Calculated properties

At the r2SCAN+rVV10 with HSE06 band edges level, SnSe(010) (Cmcm)/cubic Si(100) shows a valence offset (film less substrate) of -0.140 eV and a conduction offset (film less substrate) of -0.767 eV.

According to r2SCAN+rVV10, an orthorhombic Sr3As4(110)/monoclinic Ga2O3(100) stack, fit 2 has a work of separation of 0.594 J/m², a shortest distance across of 2.42 Å and an interface dipole of -0.810 eV.

According to r2SCAN+rVV10 with HSE06 band edges, a cubic YZn(110) contact on pyrochlore-type La2Zr2O7(110) (remark: this method failed a lab check: a barrier's change between two metals on one substrate) has an electron barrier of 1.24 eV and a hole barrier of 4.30 eV.

According to r2SCAN+rVV10 with HSE06 band edges, trigonal SrMg2As2(0001)/rhombohedral B(10-11) has a valence offset (film less substrate) of -0.470 eV and a conduction offset (film less substrate) of -0.665 eV.

At the r2SCAN+rVV10 level, an orthorhombic CaCl2(010)/cubic BaO(100) stack shows a work of separation of 0.184 J/m², a shortest distance across of 3.39 Å and an interface dipole of 0.262 eV.

According to r2SCAN, a Sn/Ga2AsSb(001) Schottky junction has an interface energy of 0.435 J/m².

According to r2SCAN+rVV10, a 3C-Ag(111)/tetragonal CuAlSe2(103) stack has a shortest distance across of 2.55 Å and an interface dipole of -0.653 eV.

According to r2SCAN+rVV10, a γ-Ca2GeO4(010)/cubic Si(100) stack, fit 2 has a work of separation of 1.75 J/m², a shortest distance across of 1.68 Å and an interface dipole of -2.30 eV.

According to r2SCAN+rVV10 with HSE06 band edges, P-6m2 WC(11-20) on P-31m CdAs2O6(10-10) (remark: this method failed a lab check: a barrier's change between two metals on one substrate) has an electron barrier of 0.600 eV and a hole barrier of 3.62 eV.

At the r2SCAN+rVV10 level, Pm-3m Na3OCl(110) on Ia-3 Y2O3(110) shows a work of separation of 1.26 J/m², a shortest distance across of 2.07 Å and an interface dipole of -2.18 eV.

According to r2SCAN+rVV10 with HSE06 band edges, the Rh(110)/1L MoSe2 junction (remark: this method failed a lab check: a barrier's change between two contacts, against spectra) has an electron barrier of 0.863 eV and a hole barrier of 0.942 eV.

According to r2SCAN+rVV10, the Ca2N/1L SnSe2 junction (remark: the sheet didn't stay whole) has a unrelaxed work of separation of 2.37 J/m², a spacing of 2.42 Å, a work function of the contact of 3.61 eV and a change of vacuum level on adding the sheet of 1.40 eV.

According to r2SCAN+rVV10 with HSE06 band edges, rhombohedral Ba3Nb2O8(0001)/cubic Rb2O(111), fit 2 has a valence offset (film less substrate) of -2.52 eV and a conduction offset (film less substrate) of 0.924 eV.

At the r2SCAN+rVV10 with HSE06 band edges level, monoclinic HfO2(11-1)/tetragonal InGaSb2(100) [zincblende (110)] shows a valence offset (film less substrate) of -3.32 eV and a conduction offset (film less substrate) of 2.24 eV.

According to r2SCAN+rVV10, a rhombohedral RbSmO2(0001)/zircon-type NbBO4(100) stack has a work of separation of 0.399 J/m², a shortest distance across of 2.89 Å and an interface dipole of -3.22 eV.

At the r2SCAN+rVV10 level, a face-centered cubic Au(110)/cubic MgAl2O4(110) stack shows a shortest distance across of 2.21 Å and an interface dipole of 0.354 eV.